Calculated properties

We ran r2SCAN ΔSCF on r2SCAN+rVV10 geometries on a surface Ni atom (bonded to H and 4 Si; 0.1 Å above the adsorbate-free surface's top heavy atom; one of 2 alike) beside reacted SiH(NMe2)3 (split into C6H18N3Si (on Si) and H (on Ni)) on bare NiSi(010), in the setting Pnma, whose b is the shortest axis (coverage 0.89 per nm²) (remark: its lab check passed, but had no case like this; the thin slab distorts; the surface is metastable, as it has a lower form; other products may be lower) and found that its core-level Ni 2p3/2 binding-energy shift (relative to the substrate's own line) is -0.64 eV, its initial-state part of the Ni 2p3/2 shift (relative to the substrate's own line) is -0.63 eV and its final-state (screening) part of the Ni 2p3/2 shift (relative to the substrate's own line) is -0.01 eV.